| Crystal | Space group | Case | Method | Anion-site hydrogen adsorption energy ΔE_ads [eV] |
|---|---|---|---|---|
| TiV₂O₄(1-11) | P-1, #2 | on: anion | r2SCAN+U | 0.76 |
| gadolinium molybdate(010) | C2/c, #15 | - | r2SCAN+U | -0.37 |
| InV₂O₆(10-1) | C2/m, #12 | - | DFT (r2SCAN) | -0.69 |
| wolframite indium tantalate(010) | P2/c, #13 | - | DFT (r2SCAN) | 0.31 |
| SrCaCrNbO₆(001) | Pc, #7 | - | r2SCAN+U | -0.05 |
| MgVO₃(10-1) | P-1, #2 | on: anion | r2SCAN+U | -0.36 |
| γ-Fe₂WO₆(010) | - | on: anion, u: Fe 1 | r2SCAN+U with 1 eV on Fe | -0.76 |
| MnWO4 | P2/c | (010) surface | DFT (r2SCAN) | 0.68 |